spin-polarised G0W0 from HSE06 predicts that Bi2NiO6 (P4_2/mnm) has an energy of the lowest unoccupied d state relative to the CBM (G0W0 on HSE06) of 4.81 eV.